{"formula": "Sr3MgO", "sg": "Pm-3m, cubic", "xc": "r²SCAN+rVV10", "r2SCAN+rVV10 work of adhesion Wad with Mg(0001) [J m⁻²]": 1.03, "r2SCAN+rVV10 wetting ratio with Mg(0001)": 0.725}